DFT results

Task: estimate the WC result for the (001) face of PdSi in Pmmn, No. 59 (15.0 Å film).
Answer: theoretical E_gap 0.00 eV
Measurements on bulk PdSi (B31, Pnma) find a band gap of 0 eV (a metal, no gap).

Q: What does GGA-PBE give for a neutral N vacancy (next to 1 Nb and 5 Ti) in Ti3NbN4 in P4/mmm (32-atom cell, from the pure elements)?
A: The E_form is 2.33 eV.

Q: What does r2SCAN0 give for ordered ZnSn0.5Si0.5N2 in Pc, No. 7?
A: The theoretical E_gap is 3.47 eV.

Task: estimate the GGA-PBE result for ordered Ge0.75Si0.25O2 in C2, No. 5.
Answer: average nearest-neighbor distance around Ge (CN = 4) 1.763 Å

Task: estimate the MACE-MPA-0 (machine-learned potential) result for Mg3TeSe2 in Cmc21.
Answer: v_t (polycrystal) 2.174 km s⁻¹ and Debye temperature derived from elastic moduli 235.6 K

Q: What does PBEsol+D3(BJ) give for a neutral B-on-Ga antisite (site 2 of 5) in Ga5BP6 in P3m1 (36-atom cell, from the pure elements)?
A: The E_form is 0.50 eV.

Q: What does GGA-PBEsol give for ordered Ga0.5Al0.5As0.5Sb0.5 in R3m, No. 160?
A: The formation energy from the elements is -0.18 eV/atom.

Q: What does GGA-PBEsol give for the (010) face of Sn2PbSi in P21/m, No. 11 (6.7 Å film)?
A: The specific surface energy is 0.55 J m⁻².